wurtzite MgTe, (11-20) biaxial strain, ε = +2.4% by DFT (PBE) (remark: without LO-TO splitting) => ω_max(Γ) 248 1/cm
Ge3C (P63mc) by GFN1-xTB (tight binding) => volume per atom 18.6 Å3/atom
WCo3PtFe3 (P-4m2) by DFT (r2SCAN) => average DOS within approximately ±0.2 eV of the Fermi level 0.630 states/eV per atom, DOS spin polarization near EF -50.63 %, maximum site-projected spin moment 2.886 Bohr magnetons
FeSi-type RuSi (P213), (001) biaxial strain, ε = +0.75% by DFT-LDA => E(ε) − E(0) 1.473 meV/atom, direction-averaged in-plane stress σip (positive for tension) 2.432 GPa
InB3N4 (Pmm2) by DFT-LDA => formation energy -0.50 eV per atom
RbWP2F (P4/mmm) by DFT (r2SCAN) => volume per atom 20.1 Å3/atom
willemite-II Si3N4 (I-43d), uniaxially strained by +2.4% along [001] by GFN1-xTB (tight binding) => conduction-band effective mass 0.75 mₑ [observed: Si3N4 (amorphous): electron mass 0.5 m_e (film, approximate value)]
Y2Bi2AsCl (P3m1) by r²SCAN+D3(BJ) => formation energy -0.84 eV per atom
CdGeSe2 (I4/mcm) by DFT-LDA => calculated band gap Eg 0.00 eV
diamond-cubic Ge by GFN1-xTB (tight binding) (remark: without LO-TO splitting) => ω_max(Γ) 228 1/cm [observed: highest zone-centre phonon 300.7 cm⁻¹ (diamond, single crystal, 298 K, Raman scattering)]
GeTe, sheet by DFT (PBEsol) (remark: without LO-TO splitting) => ω_max(Γ) 204 1/cm
Eu2Cu3P4 (Ibam) by PBE+U => formation energy -0.65 eV per atom
Ge7C (Amm2) by DFT (PBEsol) => volume per atom 20.0 Å3/atom
MgCd2Zn5Te8 (P3m1) by PET-MAD-S 1.6 (machine-learned potential) => formation energy -0.63 eV per atom
GaAlP2 (P-4m2), uniaxially strained by -1.5% along [100] by DFT-LDA => volume per atom 19.9 Å3/atom
CaCr7O12 (Im-3) by PBE+U => volume per atom 10.4 Å3/atom
WTaS4 (P-3m1) by rVV10 => Voigt–Reuss–Hill shear modulus 31.08 GPa, isotropic Young's modulus in the Voigt–Reuss–Hill (VRH) scheme 79.04 GPa, elastic tensor component C11 202.3 GPa, elastic tensor component C12 61.52 GPa, elastic tensor component C13 10.47 GPa, elastic tensor component C33 59.48 GPa
KCd4P3 (R-3m) by PBE0 => calculated Eg (direct) 1.251 eV
Cs2TlBiBr6 (P4/mmm), P4/mmm-type order, 33% pairs of dissimilar atoms by PET-OMAD-S (machine-learned potential) => volume per atom 40.5 Å3/atom
Co2GaAl (P4/mmm), uniaxially strained by +1% along [110] by DFT (PBEsol) => average DOS within approximately ±0.2 eV of the Fermi level 0.524 states/eV per atom, average Fermi velocity 2.573 10⁵ m/s, E(ε) − E(0) 0.954 meV/atom, axial stress under uniaxial loading (tensile positive) 2.749 GPa
Ba2ZrSnO6 (P4/mmm) by DFT (PBEsol) => cell length a 4.175 angstrom, unit-cell parameter c 8.278 angstrom, density 6.682 g/cm^3, avg. NN distance rNN 2.243 angstrom, d_min(Zr–first shell) 2.087 angstrom, maximum distance from Zr to its first-shell neighbors 2.088 angstrom
Bi2FeAlO6 (R-3), +2% biaxial strain in the (0001) plane by DFT (PBEsol) (remark: doubtful) => mh* (harmonic average over directions) 2.342 mₑ
TaW5Mo2 (Pm), (010) biaxial strain, ε = +2% by EAM (force field) => E(ε) − E(0) 18.57 meV/atom, direction-averaged in-plane stress σip (positive for tension) 8.917 GPa
Sc5InN6 (Cmmm) by DFT-LDA => calculated Eg (direct) 0.418 eV